Simulation summary

HfZrO4 (space group Pc), Cu on Hf's site, polar orthorhombic phase, Hf and Zr in alternate (001) planes, charge -2, spin 1/2, about C1 symmetry, nucleus: Zr with 7 O at 2.02 to 2.37 Å, 3.62 Å from the atom with the most spin by r2SCAN on HSE06 geometries (remark: not checked against measurements) → quadrupole coupling eQVzz/h of ⁹¹Zr 26.6 MHz
monoclinic ZrO2 (space group P21/c), vacancy of O next to a vacancy of Zr, charge -3, spin 1/2, on the O site with 3 Zr at a mean 2.09 Å, about C1 symmetry, nucleus: Zr with 7 O at 2.06 to 2.28 Å, 3.39 Å from the atom with the most spin by PBEsol on HSE06 geometries (remark: not checked against measurements) → quadrupole coupling eQVzz/h of ⁹¹Zr -25.5 MHz